Crystal	Case	Functional	Remark	Binding energy to the surface (negative if bound) [eV]
CoCp(CO)2 adsorbed on α-cristobalite SiO2(101) with 4.9 single silanols per nm²	adsorbed as the whole molecule, 0.61 per square nanometre	RPBE-D3//r2SCAN+rVV10	the same calculation in r2SCAN+rVV10 missed its lab check	-0.73